[transition-state theory on RPBE//r2SCAN+rVV10] otherwise hydrogen-terminated Si(001) 2x1 surface, reaction H* + Br* → HBr(g) (recombinative desorption) at the two atoms of one dimer (Si-H and Ge-Br), 2.36 nm² cell (remark: r2SCAN+rVV10 missed its lab check on barriers; the products lie above the transition state; the saddle may be that of another motion): log10 of k in 1/s for the activated step at a temperature of 400 °C = -2.3, log10 of k in 1/s for the activated step at a temperature of 600 °C = 1.5, log10 of k in 1/s for the activated step at a temperature of 800 °C = 3.9, log10 of k in 1/s for the activated step at a temperature of 1000 °C = 5.6
[transition-state theory on ωB97M-V//r2SCAN+rVV10] amorphous SiO₂ with 4.1 OH groups per square nanometer, reaction O-H* + Si(OEt)4 → O-Si(OEt)3* + EtOH (first ligand exchange), 1.45 nm² cell (remark: r2SCAN+rVV10 missed its lab check on barriers; one patch of a glass that a learned potential made): log k (base 10, s⁻¹) referenced to the adsorbed state, T = 100 °C = -6.0, log k (base 10, s⁻¹) referenced to the adsorbed state, T = 200 °C = -2.1, log k (base 10, s⁻¹) referenced to the adsorbed state, T = 300 °C = 0.5, log k (base 10, s⁻¹) referenced to the adsorbed state, T = 400 °C = 2.3
[transition-state theory on HSE06-D3(BJ)//r2SCAN+rVV10 with a ωB97M-V cluster correction] otherwise H-passivated Si(110) surface, reaction SiCl3* + H* → SiCl2* + HCl(g) (elimination from an adsorbed fragment; the group's Cl leaves with the other site's H, and its Si atom bonds to that site) at two bonded surface atoms (Si-SiCl3 and Si-H), 1.25 nm² cell (remark: not checked against measurements): decimal log of the per-second rate constant for surmounting the reaction barrier at 400 °C = -10.9, decimal log of the per-second rate constant for surmounting the reaction barrier at 600 °C = -5.3, decimal log of the per-second rate constant for surmounting the reaction barrier at 800 °C = -1.7, decimal log of the per-second rate constant for surmounting the reaction barrier at 1000 °C = 0.7
[transition-state theory on rev-vdW-DF2//r2SCAN+rVV10] (0001) surface of β-Si₃N₄ with 6.0 NH₂ nm⁻² and 6.0 NH nm⁻², etch step (*N)2(*NH)Si(NH2) + HF(g) + HF(g) → (*N)2(*NH)SiF + HF(g) + NH3(g) (HF replacing NH2, with a second HF as the proton's relay), 1.50 nm² cell (remark: r2SCAN+rVV10 missed its lab check on barriers; a higher saddle may lie on the way; the saddle covers only a later part of the step): log10 k (k in s⁻¹) at 25 °C, starting from an intermediate = -7.4, log10 k (k in s⁻¹) at 250 °C, starting from an intermediate = 1.3, log10 k (k in s⁻¹) at 600 °C, starting from an intermediate = 5.9
[transition-state theory on HSE06-D3(BJ)//r2SCAN+rVV10] clean Si(001)-(2×1) apart from the reaction site, reaction Cl* + H* → HCl(g) (recombinative desorption) at neighbouring atoms of two dimers in one row (Si-Cl and C-H), 2.36 nm² cell (remark: r2SCAN+rVV10 missed its lab check on barriers; a higher saddle may lie on the way; a state with two lone dangling bonds may have a lower, spin-polarized form; other bonds change too; the products lie above the transition state; the surface rearranged as it relaxed): log10 of k in 1/s for the activated step at a temperature of 400 °C = -4.5, log10 of k in 1/s for the activated step at a temperature of 600 °C = -0.2, log10 of k in 1/s for the activated step at a temperature of 800 °C = 2.5, log10 of k in 1/s for the activated step at a temperature of 1000 °C = 4.3
[transition-state theory on rev-vdW-DF2//r2SCAN+rVV10] clean (110) surface of GaAs, reaction Zn (adatom) + Ga (top layer) → Zn (top layer) + Ga (adatom) (an adatom's exchange into the top layer), 1.35 nm² cell (remark: not checked against measurements): log10 of k in 1/s for the activated step at a temperature of 400 °C = 5.0, log10 of k in 1/s for the activated step at a temperature of 550 °C = 6.4, log10 of k in 1/s for the activated step at a temperature of 700 °C = 7.4
[transition-state theory on r2SCAN+rVV10] Ge(100)-(2×1)-H with singly H-terminated dimer atoms, reaction Ge-H* + WF6 → Ge-WF5* + HF (ligand exchange on a hydrogen-ended surface), 1.28 nm² cell (remark: not checked against measurements): log k (base 10, s⁻¹) referenced to the adsorbed state, T = 300 °C = -1.7, log k (base 10, s⁻¹) referenced to the adsorbed state, T = 400 °C = 0.4
[transition-state theory on ωB97M-V//r2SCAN+rVV10] hydroxylated alpha-Al₂O₃ (0001) surface with 15.3 bridging OH groups per square nanometre, reaction O-H* + O-WF5* → (O)2WF4* + HF (later ligand exchange; following O-H* + WF6 → O-WF5* + HF; the grafted W is bonded to one O of the surface), 1.37 nm² cell (remark: r2SCAN+rVV10 missed its lab check on barriers): log10 of k in 1/s for the activated step at a temperature of 100 °C = -5.6, log10 of k in 1/s for the activated step at a temperature of 200 °C = -2.0, log10 of k in 1/s for the activated step at a temperature of 300 °C = 0.3, log10 of k in 1/s for the activated step at a temperature of 400 °C = 1.9